DFT results

* YScCTe (space group No. 186): r2SCAN meta-GGA wavelength (dip in reflectance) 450 nm, reflectance (dip in reflectance) 29 %
* In3Ga8Sn3 (space group No. 71): r2SCAN meta-GGA unscreened plasma energy of free electrons 6.30 eV, least unscreened plasma energy over polarisations 5.59 eV, lowest plasmon 12.88 eV, plasmonic quality −ε1/ε2 at 633 nm 1.3, sunlight absorbed by an opaque piece 16 %, daylight through a 10 nm film 10 %
* CuMnAsO6 (space group No. 163): HSE06 hybrid DFT computed least direct gap 0.94 eV
* Cu2SnS3 (space group Cmc21): HSE06 hybrid DFT computed least direct gap 0.70 eV, computed band gap with spin-orbit coupling 0.70 eV, computed least direct gap with spin-orbit coupling 0.70 eV
* Cu5AgAu4 (space group Pmmm): r2SCAN meta-GGA absorption of a small sphere in water (400 to 700 nm) 31 μm²/μm³, absorption of a small sphere in water (700 to 1350 nm) 1.2 μm²/μm³
* HoCrO4Br (space group No. 12): r2SCAN meta-GGA mean electron mass 4.90 m_e
* CaPd7Ge2 (space group No. 139): r2SCAN meta-GGA bulk modulus 133 GPa
* BiSb7Te12 (space group No. 12): r2SCAN meta-GGA r2SCAN gap without the coupling 0.34 eV
* Rb3Y2ZrS6 (space group No. 12): r2SCAN+rVV10 reflectance (450 nm) 18 %, reflectance (550 nm) 16 %, reflectance (633 nm) 14 %, reflectance (650 nm) 13 %
* RbNaTl2Cl8 (space group No. 82): r2SCAN+rVV10 band centre from the valence band top (filled shells, Cl 3p) -1.03 eV
* YPdPtZn (space group No. 160): r2SCAN meta-GGA unscreened plasma energy of free electrons 5.06 eV, least unscreened plasma energy over polarisations 3.70 eV, lowest plasmon 12.27 eV, plasmonic quality −ε1/ε2 at 633 nm 0.31, sunlight absorbed by an opaque piece 36 %, daylight through a 10 nm film 34 %
* Sr3ZnPtO6 (space group No. 167): r2SCAN with spin–orbit coupling valence spin splitting 0.00 meV, valence spin splitting coefficient α 0.00 eV Å, conduction spin splitting 0.00 meV, conduction spin splitting coefficient α 0.00 eV Å
* Cs2MgZnF6 (space group No. 166): r2SCAN with spin–orbit coupling valence spin splitting 0.00 meV, valence spin splitting coefficient α 0.00 eV Å, conduction spin splitting 0.00 meV, conduction spin splitting coefficient α 0.00 eV Å
* BaSr2Au4 (space group No. 71): r2SCAN meta-GGA mean Bader basin volume (Ba) 27.2 Å³, mean Bader basin volume (Sr) 20.6 Å³, mean Bader basin volume (Au) 33.9 Å³
* FrHgCmSe3 (space group No. 63): HSE06 hybrid DFT computed least direct gap 2.22 eV, computed band gap with spin-orbit coupling 2.05 eV
* La2IrPd (space group No. 11): r2SCAN meta-GGA colour CIELAB (L*) 78, colour CIELAB (a*) -3, colour CIELAB (b*) 1, colour CIELAB (C*) 3